Computed values

Pb3HgTe4 (P4/mmm) | r2SCAN | V/N: 33 Å3/atom